| Crystal | System | Theory | Remark | Result |
|---|---|---|---|---|
| zircon-type ZrSiO4 | Y_Zr-P_Si pair, defect charge of 0 | DFT-r2SCAN | such values missed their lab check, which had only other elements | initial-state Zr 3d binding-energy shift from the perfect crystal (one atom 4.5 Å from the defect's centre) 0.18 eV |
| m-ZrO2 | Cu_Zr defect, defect charge of -1 | DFT-r2SCAN | such values missed their lab check, which had only other elements; the ground state's spin is unsure | initial-state Zr 3d binding-energy shift from the perfect crystal (one atom 3.0 Å from the defect's centre) -0.11 eV; initial-state Zr 3d binding-energy shift from the perfect crystal (one atom 3.2 Å from the defect's centre) -0.10 eV; initial-state Zr 3d binding-energy shift from the perfect crystal (one atom 3.5 Å from the defect's centre) -0.32 eV; initial-state Zr 3d binding-energy shift from the perfect crystal (one atom 3.6 Å from the defect's centre, the lower in value of 2 sorts there) -0.23 eV; initial-state Zr 3d binding-energy shift from the perfect crystal (mean over 2 atoms 3.6 Å from the defect's centre, the higher in value of 2 sorts there) -0.12 eV; initial-state Zr 3d binding-energy shift from the perfect crystal (one atom 4.1 Å from the defect's centre, the lower in value of 2 sorts there) -0.51 eV |